Calculated properties

Co5NiGa6 (Cmmm); r2SCAN+SOC; magnetic anisotropy energy density 0.086 MJ/m³; magnetocrystalline energy 0.015 meV per magnetic atom
RbCdAuSe2 (Cmme), 197Au Mössbauer spectroscopy; r2SCAN+rVV10; quadrupole splitting (QS) at the Au site -5.21 mm/s; Vzz(Au) -47.6 ×10²¹ V/m²; asymmetry parameter of the electric field gradient at Au 0.45
Ba4Sr2Pd (C2/m); r²SCAN; Vzz(Sr) -3.57 ×10²¹ V/m²; asymmetry parameter of the electric field gradient at Sr 0.22; magnitude of the Sr quadrupole coupling constant 26.3 MHz; position of the highest-frequency peak in the strontium NQR spectrum 4.37 MHz; Vzz(Pd) -3.35 ×10²¹ V/m²; asymmetry parameter of the electric field gradient at Pd 0.66
La2Co2Sn (C2/c); r2SCAN+SOC; magnetic anisotropy energy density 0.40 MJ/m³; magnetocrystalline energy 0.14 meV per magnetic atom
MoRh2Pt (Ama2); r²SCAN; Vzz(Pt) 1.20 ×10²¹ V/m²; asymmetry parameter of the electric field gradient at Pt 0.85
F-43m InSb(100) on I-42d AgInTe2(001), fit 2; r2SCAN+rVV10 (remark: not checked against measurements); valence band offset ΔEv (positive if lower in AgInTe2) 0.05 eV
glassy Ge47Sb15Se38; r2SCAN with HSE06's shift (remark: a learned potential made the glass; this method failed a lab check: Tauc gap, between like materials); calculated Tauc gap 0.594 eV
LaIrAl2 (R-3m); r²SCAN; magnitude of the Ir quadrupole coupling constant 89.8 MHz; position of the highest-frequency peak in the iridium NQR spectrum 44.9 MHz
Ag2BeGeSe4 (I-4); r²SCAN; square root of the c-axis mean-square displacement (MSD) of Se at 298 K 0.125 Å; u_rms,⊥c(Se, 298 K) 0.110 Å
ZrSiO4 (I41/amd), F_O-F_O pair; r²SCAN (remark: the host may rearrange around F_O(-1)); binding energy (F_O′ + F_O′ -> (F_O-F_O)′′, isolated defects minus complex) -0.28 eV
Ca3Ge (P21/m); r²SCAN; PDOS(EF) of calcium 3d orbitals per eV per atom of Ca 0.053; PDOS(EF) of germanium 4s orbitals per eV per atom of Ge 0.004; PDOS(EF) of germanium 4p orbitals per eV per atom of Ge 0.022
Ni2Ir (P-3m1); r2SCAN+SOC; orbital moment of Ir for c-axis magnetisation 0.020 μ_B; μ_orb of Ni (spins ∥ a) 0.041 μ_B; μ_orb of Ir (spins ∥ a) 0.089 μ_B